First-principles data

formula, space group, case, functional, remark, ΔEf [eV]
HfSiTi, "Pnma, #62", "Ti_{i}^0 defect, pure-element reservoirs, 24-atom supercell", SevenNet-l3i5 (machine-learned potential), -, 3.8
B2 TiZn, "Pm-3m, #221", "Ti_{Zn}^0 defect, 32-atom host supercell, Zn-rich regime", LDA, doubtful: it includes the strain energy of another functional's geometry, 1.2
In2N6Sc3Y, "Amm2, #38", "V_{N}^0 defect (next to 2 In, 3 Sc and 1 Y), pure-element reservoirs, 24-atom supercell", PBEsol, -, 2.3
ScPt2Zn, I-4m2, "neutral Sc-on-Pt antisite (site 2 of 2), 36-atom cell, from the pure elements", SOGGA, doubtful: it includes the strain energy of another functional's geometry, 0.5
potassium iodate, "R3, #146", "V_{O}^0 defect (site 3 of 4), pure-element reservoirs, 40-atom supercell", HSE06, doubtful: it includes the strain energy of another functional's geometry, 1.6
CaCr2O8Sr, "I-4m2, #119", "V_{O}^0 defect (site 1 of 2), pure-element reservoirs, 36-atom supercell", HSE06, -, 2.4
AgF6Sn, "P-1, #2", "V_{Sn}^0 defect, pure-element reservoirs, 32-atom supercell", PET-MAD-S 1.6 (machine-learned potential), -, 12.0
Ag6Pd7, "R-3m, #166", "V_{Ag}^0 defect (16-fold site), 52-atom host supercell, Pd-rich regime", r2SCAN+SOC, doubtful: it includes the strain energy of another functional's geometry, 1.6
MgPb2S2Se, "P3m1, #156", "V_{S}^0 defect (next to 6 Pb), pure-element reservoirs, 24-atom supercell", HSE06, -, 2.2
Mo3Ru, "Pm-3n, #223", "Mo_{Ru}^0 defect, 32-atom host supercell, Ru-rich regime", r2SCAN, -, 0.0
ordered Ga0.5Al0.5P, "Pmm2, #25", "Al_{Ga}^0 defect (site 2 of 2), pure-element reservoirs, 48-atom supercell", MACE-MPA-0 (machine-learned potential), -, -0.4
Al4CoIr2, "R-3m, #166", "Ir_{Al}^0 defect (13-fold site), pure-element reservoirs, 28-atom supercell", PBEsol, -, 2.3